At the rev-vdW-DF2 level, the formation of SiH3SiHSiH3* and H* from Si3H8* on the Ni/Si-terminated NiSi(111) slab with CO preadsorbed at a surface density of 8.6 nm⁻² (1.16 nm² cell) (remark: the barrier may be too high, as the path starts above the reactants' lowest state; the surface itself rearranges; the layer rearranges into a higher form than its reference, and a lower one may exist) shows a dTS(Si-H), breaking bond of 1.72 Å, a magnitude of the imaginary frequency at the transition state in the rigid-slab approximation of 136 cm⁻¹, a q_Bader(ads) at the TS of -0.05 e and a ΔZPE‡ (forward) of -0.04 eV.
According to rev-vdW-DF2, SiH4(ads) → SiH3(ads) + H(ads) on TaSi2(10-12) (Si termination, I precoverage 6.5 nm⁻²) (1.53 nm² cell) (remark: the barrier may be far too high, as the path may not begin at the reactant's lowest pose; the surface itself rearranges; the layer rearranges into a higher form than its reference, and a lower one may exist; the search may have missed a lower arrangement of the layer; getting through the layer probably has a higher barrier) has a dTS(Si-H), breaking bond of 1.98 Å, a magnitude of the imaginary frequency at the transition state in the rigid-slab approximation of 229 cm⁻¹, a q_Bader(ads) at the TS of -0.99 e and a ΔZPE‡ (forward) of -0.10 eV.
According to rev-vdW-DF2, the reaction SiH3CH3* → SiH2CH3* + H* on Si-terminated Mo3Si(110) precovered with 7.4 CH3 per nm² (1.35 nm² cell) (remark: the layer has a lower arrangement that the search missed; the layer rearranges into a higher form than its reference, and a lower one may exist) has a dTS(Si-H), breaking bond of 2.89 Å, a magnitude of the imaginary frequency at the transition state in the rigid-slab approximation of 414 cm⁻¹, a q_Bader(ads) at the TS of -0.97 e and a ΔZPE‡ (forward) of -0.04 eV.
According to rev-vdW-DF2, the reaction SiHCl3* → SiCl3* + H* on Si-terminated NbSi2(10-12) precovered with 7.8 CH3 per nm² (1.53 nm² cell) (remark: the surface itself rearranges; the layer rearranges into a higher form than its reference, and a lower one may exist; may include a further rebuilding of the surface; the saddle is mainly another motion than the bond's breaking) has a dTS(Si-H), breaking bond of 1.54 Å, a magnitude of the imaginary frequency at the transition state in the rigid-slab approximation of 44 cm⁻¹, a q_Bader(ads) at the TS of -0.14 e and a ΔZPE‡ (forward) of -0.05 eV.
According to rev-vdW-DF2, the reaction SiH4* → SiH3* + H* on Si-terminated CoSi2(111) precovered with 6.3 CH2CHCH2 per nm² (1.12 nm² cell) (remark: the barrier may be too high, as the path starts above the reactants' lowest state; the surface itself rearranges; the layer rearranges into a higher form than its reference, and a lower one may exist; the search may have missed a lower arrangement of the layer; the barrier may be too low, as DFT didn't follow the whole path) has a dTS(Si-H), breaking bond of 2.32 Å, a magnitude of the imaginary frequency at the transition state in the rigid-slab approximation of 313 cm⁻¹, a q_Bader(ads) at the TS of -0.50 e and a ΔZPE‡ (forward) of -0.09 eV.